When FeSb (#63) is calculated with SevenNet-l3i5 (machine-learned potential), the average volume per atom is 17.5 A^3/atom. We ran DFT-LDA on ordered W0.5Mo0.5Se2 (#187) and found that its average volume per atom is 19.4 A^3/atom.